Crystal & Symmetry & Case & Functional & Surface energy [J/m2] \\
\hline
CaFeIrSi$_2$ & No. 119 & (105) slab & r²SCAN & 1.50 \\